{"formula": "KNaTiF6", "sg": "No. 149", "xc": "DD-PBE0", "calculated band gap [eV]": 11.4}
{"formula": "TaAu5", "sg": "No. 12", "case": "at 9 GPa", "xc": "EAM (force field)", "remark": "doubtful: it relaxed to a cell whose proportions differ from the given one's by over 8%; without LO-TO splitting", "highest zone-center phonon frequency [cm⁻¹]": 144}
{"formula": "ordered Mo0.5W0.5S3", "sg": "No. 12", "xc": "revTPSS", "density of states within about 0.4 eV of the Fermi level [states/eV per atom]": 0.588}
{"formula": "Sr4Ir2Pt2CN3", "sg": "No. 69", "xc": "r2SCAN", "density of states within about 0.4 eV of the Fermi level [states/eV per atom]": 0.288, "highest zone-centre vibration of the computed cell [cm⁻¹]": 963.5}
{"formula": "Ti3MoRu2", "sg": "No. 65", "xc": "PBEsol", "density of states within about 0.2 eV of the Fermi level [states/eV per atom]": 0.749, "shear modulus (Hill average) [GPa]": 89.50, "Young's modulus (Hill average) [GPa]": 236.0, "Poisson's ratio (Hill average)": 0.319, "longitudinal speed of sound in a polycrystal [km/s]": 6.309, "transverse speed of sound in a polycrystal [km/s]": 3.256}
{"formula": "BaPbBO3Br", "sg": "No. 143", "case": "+2.4% (0001) biaxial strain, out-of-plane dimension fixed", "xc": "r2SCAN", "calculated smallest direct gap [eV]": 4.499}
{"formula": "ordered Si0.5Ge0.5", "sg": "No. 115", "case": "+2% uniaxial strain parallel to [100]", "xc": "rSCAN", "calculated smallest direct gap [eV]": 0.533}
{"formula": "Sn3ZnO4", "sg": "No. 38", "case": "-3% (001) biaxial strain, out-of-plane dimension fixed", "xc": "r2SCAN0", "calculated smallest direct gap [eV]": 3.454}